WAlO₄ in Pmmm / r²SCAN / cell length a 2.893 Å / unit-cell parameter b 6.469 Å / unit cell dimension c 6.565 Å / theoretical density 7.429 g cm⁻³ / mean NN distance 1.921 Å / avg. distance from Al to its 6 NNs 1.957 Å [lab value: WAlO4 (C2/m): density = 7.69 g/cm³ (single crystal)]
RbK₂LaBr₆ in R3, Ba_La defect, substitution level 1/4 / PBEsol / total magnetic moment per cell 1 μ_B / largest atomic spin magnetic moment 0.216 μ_B
NbRh₃ in Pm3̄m, (311) face, 3.5 Å thick layer / HSE06 / mean density of states in a window of roughly ±0.2 eV centred on EF 0.742 states/eV per atom
CaPt3PdB in P6/mmm / PBEsol / mean density of states in a window of roughly ±0.4 eV centred on EF 0.440 states/eV per atom
InGa₂P₂Sb in Imm2, (010) face, 8.2 Å thick layer / PBEsol / conduction band minimum below the vacuum level 4.15 eV
Cs₂LiCrBr₆ in P3̄m1 / r²SCAN / largest atomic spin magnetic moment 3.034 μ_B
Ta3Nb4N7 in Amm2, Hf substituting for Nb (site 4 of 4), 12.5% Hf / r²SCAN / mean density of states in a window of roughly ±0.4 eV centred on EF 0.205 states/eV per atom
InSiTe₃ in P3̄1m, Rh_Si defect, substitution level 1/6 / r2SCAN+rVV10 / cell length a 7.058 Å / unit cell dimension c 7.206 Å / doped-site bond distance d_avg, averaged over the 4 nearest neighbours 2.458 Å / change in average atomic volume -0.970 %